Calculated properties

compound, space group, system, theory, remark, "b(⁹¹Zr) (axial hf coupling, A∥ = a + 2b) [MHz]"
monoclinic zirconia, P21/c, "N in an interstitial position (N_i), charge 0, spin 1/2, about C1 symmetry, nucleus: Zr with 7 O at 2.05 to 2.35 Å and 1 N at 2.74 Å, 2.74 Å from the atom with the most spin", r2SCAN on HSE06 geometries, this charge is never the stable one; the isotropic part lacks core polarization; in a test radical the isotropic part was over 25% off the all-electron value, -0.63